DFT results

InCp adsorbed on α-cristobalite SiO2(101) with 4.9 single silanols per nm², molecular adsorbate, areal density 0.61 nm⁻² by HSE06-D3//r2SCAN+rVV10 (remark: the same calculation in r2SCAN+rVV10 missed its lab check) → adsorption energy (negative if bound) -0.68 eV
NF3 on the fully Si–H terminated Si(111) surface, molecular adsorbate, areal density 0.87 nm⁻² by RPBE-D3//r2SCAN+rVV10 (remark: not checked against measurements; at best metastable, as a reacted form is lower in r2SCAN+rVV10) → adsorption energy (negative if bound) -0.07 eV